First-principles data

Within transition-state theory on optB88-vdW//r2SCAN+rVV10, the reaction [C4H9S]* + LaCp3 → C5H5* + [C4H9S]La(C5H5)2* (LaCp3 = tris(cyclopentadienyl)lanthanum) at a full inhibitor layer of butanethiol (bound by BuSH + OH* → C4H9S* + H2O; 3.3 per nm²) on non-crystalline HfO2 with 6.7 surface OH groups per square nanometer (1.19 nm² supercell, gas pressure 10 Pa) (remark: not checked against measurements; an unconfirmed saddle; in the adsorbed product the ligand only bridges to the surface; one patch of a glass that a learned potential made; the product can fall back, so it assumes a further step that takes 1 s; with estimated vibrations) is found to have a log10 of net reaction events per site per second at 150 °C, disregarding competing reactions of -7.5, a log10 of net reaction events per site per second at 250 °C, disregarding competing reactions of -7.9 and a log10 of net reaction events per site per second at 350 °C, disregarding competing reactions of -9.1.